DFT results

Compound	System	Functional	Remark	Result
reaction Al(C2H5)3* → Al(C2H5)2* + C2H5* on Al-terminated RuAl(100) precovered with 1.9 dmbd per nm²	1.61 nm² cell, dmbd: 2,3-dimethylbutadiene	rev-vdW-DF2	this method missed its lab check on clean surfaces' barriers; the layer rearranges into a higher form than its reference, and a lower one may exist	activation barrier relative to the adsorbed reactant 1.51 eV; E$_{a}$,app (from the gas-phase reactant) 0.56 eV
the reaction CH3CH2I* → C2H5* + I* on Ru(0001) precovered with 5.9 CH3 per nm²	1.02 nm² cell	rev-vdW-DF2	this method missed its lab check on clean surfaces' barriers	activation barrier relative to the adsorbed reactant 0.17 eV; reverse reaction barrier with respect to separately adsorbed products 1.74 eV; coverage-induced shift of the transition-state energy from its clean-surface value, both relative to the gas phase 0.67 eV
elementary step SiBrI* → SiI* + Br* on the Si-terminated ZrSi$_{2}$(021) surface, axes c < a < b	-	r²SCAN+rVV10//rev-vdW-DF2	the same calculation in rev-vdW-DF2 missed its lab check	activation barrier relative to the adsorbed reactant 0.27 eV
H loss from Si$_{2}$H$_{6}$* to give SiH$_{3}$SiH$_{2}$* and H* on the Si-terminated (10-12) facet of TaSi$_{2}$ already carrying 15.7 F adatoms per nm²	1.53 nm² cell	rev-vdW-DF2	this method missed its lab check on clean surfaces' barriers; the surface itself rearranges; the layer rearranges into a lower form than its reference; it may split as it lands; the layer has a lower arrangement that the search missed; counts from the reactant's rearranged layer; the search may have missed a lower arrangement of the layer; may include a further rebuilding of the surface	activation barrier relative to the adsorbed reactant 0.82 eV